Computed values

Crystal, Case, Method, Remark, Result
α-cristobalite SiO2(101) surface with a single-silanol density of 4.9 nm⁻², "reaction O-H* + Ni(dmap)2 → O-Ni(dmap)* + Hdmap (first ligand exchange; dmap = 1-dimethylamino-2-propoxo), surface cell area 1.63 nm²", ωB97M-V//r²SCAN+rVV10, r2SCAN+rVV10 missed its lab check on barriers; a lower path may exist; a spin crossing wasn't calculated, "forward reaction barrier from the adsorbed state 0.20 eV; energy of the transition state above the separated reactants -1.61 eV; reverse barrier from the adsorbed products 0.36 eV; energetic span δE, max(Ej − Ei) with state j after state i, desorption included 1.70 eV"
H/Si(110) at a coverage of one H on every top-layer Si atom, "etch step (*Si)(*SiH)2SiI + I2(g) → (*Si)(*SiH)SiI2 + *SiHI (I2 breaking the Si-Si chain bond), 1.25 nm² supercell", r²SCAN+rVV10, this method missed its lab check on barriers; a lower path may exist, "ΔE‡ relative to the adsorbed reactants 2.50 eV; ΔETS vs. isolated reactants 2.07 eV; Ea,rev 0.58 eV"
H/Ge(111) at a coverage of one H on every top-layer Ge atom, "etch step (*Ge)2GeBr2 + HBr(g) → (*Ge)GeBr3 + *GeH (HBr breaking the Ge-Ge back bond; once the site has reacted with 1 HBr), 1.25 nm² supercell", r²SCAN+rVV10, this method missed its lab check on barriers, "ΔE‡ relative to the adsorbed reactants 1.68 eV; ΔETS vs. isolated reactants 1.41 eV; Ea,rev 1.54 eV"
fluorinated α-Al2O3(0001) with 15.3×10¹⁴ F/cm², "ligand transfer F* + SiFCl3 → Cl* + SiF2Cl2, which hands Cl to a top Al atom (originally bonded to 3 O and 3 F), surface unit cell of 1.37 nm²", HSE06-D3(BJ)//r²SCAN+rVV10, r2SCAN+rVV10 missed its lab check on barriers; a surface atom is also pulled from its site, "intrinsic barrier from the adsorbed state 3.24 eV; ΔETS (relative to the separated reactants) 2.85 eV; reverse barrier from the adsorbed products 1.04 eV; highest overall barrier between any state and a later state, with the desorption step counted 3.24 eV"
β-Si3N4(0001) with 6.0 F and 6.0 NH per nm², "etch step (*N)2SiF2 + CH3F(g) → (*N)SiF3 + *N(CH3) (CH3F breaking the Si-N back bond; once the site has reacted with 1 HF; the site also has a dative bond to *NH2), 1.50 nm² cell", RPBE//r²SCAN+rVV10, r2SCAN+rVV10 missed its lab check on barriers, "ΔE‡ relative to the adsorbed reactants 2.82 eV; ΔETS vs. isolated reactants 2.85 eV; Ea,rev 1.60 eV; overall activation energy (maximum energy increase from any state to any subsequent state) 2.85 eV"
amorphous Ga2O3, "reaction Ga-O + NH3 → Ga-NH2 + H-O of one molecule with one Ga-O bond, at one 1.84 Å bond picked as typical, with the attacked Ga bonded to 4 O, and the leaving O to 3 Ga at angles of 114° and 114° to the bond", r²SCAN+rVV10, "barely checked against measurements; a learned potential made the glass; other bonds change too; probably about 0.2 eV too low, to judge by coupled cluster on molecules; the search is unsure in glasses with a metal; includes the molecule's move from another atom, where it may react more easily; the attacked bond doesn't fully break", ΔE‡ relative to the molecule's lowest minimum beside the bond 2.20 eV